Calculated properties

Formula; Symmetry; Case; Theory; Remark; Magnetic moment per atom [μB per atom]
MnRh₂Ga; I4/mmm; keeping the VRh₂Ga lattice; TPSS; -; 0.85
Mn₂Co₃Ge; P-3m1; -; WC; -; 1.50
HfTaRu₂O₈; C2/m; -; HSE06; -; 0.25
HfV₂SnS₈; P2/m; keeping the TiV₂SnS₈ lattice; r2SCAN+D3(BJ); -; 0.17
MnPd4CuGa2; P4/mmm; at 3 GPa; GGA-PBEsol; -; 0.00
nickel phosphorus trisulfide (NiPS₃); C2/m; +3% strain along the [100] axis, no transverse cell relaxation; HSEsol; -; 0.00
Mn₂Co₃In; Cmmm; -; optPBE-vdW; -; 1.36
Gd4SnPTe2; Cmmm; P2/m order with 62% unlike pairs; GGA-PBEsol; -; 3.46
FeS₆F₂; P-1; AFM, alternating (100) planes; HSE06; -; 0.00
Fe₅Ga; P4/mmm; -; r2SCAN+rVV10; -; 2.14
PdFe₂Te₄; C2/m; ↑↑↓↓; SOGGA11; -; 0.00
HMnOI; Pmc2₁; (010) biaxial strain, ε = -3%; HSE06; -; 0.00
Fe₁₄CoNi; I4/mmm; +2% equibiaxial strain in (001), other strain components zero; r²SCAN; -; 2.47
Eu₂Ni₃; P-3m1; -; PBEsol+SOC; -; 2.76
rutile vanadium dioxide; -; applied [110]–[001] shear of +1.12%; GGA-PBEsol; -; 0.33
ScMnSe3; Pnma; -; r²SCAN; -; 0.80
Mn₂CSb; P6₃/mmc; -; SCAN; -; 1.30
cesium hexafluoromanganate(IV) (Cs₂MnF₆); P-3m1; (0001) biaxial strain, ε = -2%; r²SCAN; -; 0.33
Co₂Au₂In₃Sn; Pmm2; -; SOGGA; -; 0.23
Ba₃Gd₂Se₆; I4/mmm; -; GGA-PBEsol; -; 1.27
MnIrCoAl; P4₂/mmc; -; GGA-PBEsol; -; 1.00
CrAu₃; P6₃/mmc; 90° spin-spiral state; optB86b-vdW; -; 0.00
Mn₄FeNi₃; Pmmm; uniaxial strain ε = +2% along [010]; r²SCAN; -; 2.37
Pu₂Pt₂Ga; P4/mbm; -; HSE06; not the ground state; 2.02